Computed values

crystal	theory	result
P hopping along Si¹⁺-O-Si²⁺ at a Si(110)/SiO2 interface, model C (across 20: Si-O-Si 139°)	PET-MAD (a learned potential)	defect formation energy E_form, taking the atom in crystalline silicon as the reference 2.40 eV; energy difference for the hop (final minus initial) 0.508 eV
Sb impurity occupying Ge site 2 in the amorphous Ni0.50Ge0.50 contact film on Ge (sample 3, neighbouring atoms: 2 Ni and 3 Ge)	PET-MAD (a learned potential, unrelaxed)	segregation energy E_seg from the bulk -0.731 eV
oxygen on Pt(111) at +2% strain, after 300 L of O2 at 600 K	BEEF-vdW (VASP)	E_ads of the last O atoms -1.11 eV; average adsorption energy per O atom -1.10 eV
As substituting for Ge in plane 1 (site 2, 2 Ge and 2 Si neighbors) at the a-Ti0.50(Si,Ge)0.50/Si0.5Ge0.5 interface, sample 7	HSE06+SOC	segregation energy E_seg from the bulk -0.705 eV; ΔΦBn -0.486 eV
O hopping along O-Si⁴⁺-O in amorphous SiO2, model A (around 134: Si-O-Si 171° and 138°)	HSE06	energy difference for the hop (final minus initial) -0.00684 eV; diffusion barrier 1.88 eV
Σ = 9 (221) coincidence site lattice boundary in pure molybdenum	r2SCAN (our DFT code, relaxing)	GB energy 2.27 J/m²; grain boundary excess volume 0.263 Å; area-specific resistance 0.8835 fΩ m²
B-on-Si defect in atomic layer 4 (site 1, next to 4 Si atoms) of the Si/amorphous Ti0.50Si0.50 junction, sample 6	a tunnelling model on r2SCAN (VASP, relaxed, k points: 4)	log10(ρc [Ω·cm²]) -9.31
Ru Σ7(0001) twist grain boundary with S substituted at the loose site	PET-MAD (a learned potential)	segregation energy per defect -1.21 eV; GB energy 0.657 J/m²; grain boundary excess volume 0.389 Å